Compound & Case & Theory & Remark & Lower bound of the common logarithm of the H-terminated Si to SiO$_2$ uptake-rate ratio at T = 250 °C & Upper limit on the base-10 logarithm of the ratio of precursor uptake rates on hydrogen-passivated silicon versus SiO$_2$ at 250 °C \\
\hline
H-terminated Si(100)-(2×1) (one H per dimer atom) vs. a-SiO$_2$ (4.1 OH/nm²) & initial uptake of Si2Cl6 after the inhibitor (dimethylamino)trimethylsilane (100 Pa; a full layer wherever it stays), at 10 Pa precursor & transition-state theory on rev-vdW-DF2//r2SCAN+rVV10 (no better than guessing on published processes) & this method missed its lab check on sticking probabilities; first steps on ideal surfaces, not a film's selectivity; one patch of a glass that a learned potential made; the limits are for a further step that takes 1 s or no time; the slab has a lower form; this approach missed its lab check on selectivity & 5.5 & 8.7 \\